Within PBE+D4, rock-salt KBr (No. 225) is found to have a computed minimum vertical band gap of 4.374 eV. Experiment gives KBr (Fm-3m) a band gap of 7.4 eV. Mg₃NF₃ (No. 221) (ε_biax = +1.2% in the (111) plane) was studied in HSE06@PBE, where its computed minimum vertical band gap equals 5.048 eV. InP (indium phosphide) (ε_biax = +0.75% in the (001) plane) was studied in mBJ, where its computed minimum vertical band gap equals 1.531 eV. Experimentally, unstrained InP (F-43m) has a band gap of 1.42 eV. AlN (aluminum nitride) (at 1.5 GPa) was studied in optB88-vdW, where its computed minimum vertical band gap equals 4.350 eV. Experiment gives AlN (hexagonal, P63mc) at ambient pressure a band gap of 6.3 eV. BaMg₂Sb₂ (barium magnesium antimonide) (No. 164) was studied in r2SCAN, where its computed minimum vertical band gap equals 1.956 eV. Within PBE0@PBE, calcite CaCO3 (R-3c) is found to have a computed minimum vertical band gap of 8.154 eV. Within GW (G₀W₀@PBE), In₂GaN₃ (indium gallium nitride) (No. 164) (with the lattice vectors of Sc₂GaN₃) is found to have a computed minimum vertical band gap of 2.200 eV. Within GLLB-SC, CaSiF6 (Fm-3m) is found to have a computed minimum vertical band gap of 13.89 eV.